{"formula": "NH2/NH-terminated β-Si3N4(0001) (6.0 NH2/nm², 6.0 NH/nm²)", "case": "etch step (*N)2(*NH)SiF + HF(g) + H2O(g) → (*N)2SiF2···*NH2 + H2O(g) (HF adding across the Si-N back bond (to *NH), with H2O as the proton's relay; biaxially strained by -2%), periodic slab with a lateral area of 1.44 nm²", "xc": "r²SCAN+rVV10", "remark": "other bonds change too", "length of the new Si-F bond in the product [Å]": 1.70, "length of the new N-H bond in the product [Å]": 1.04}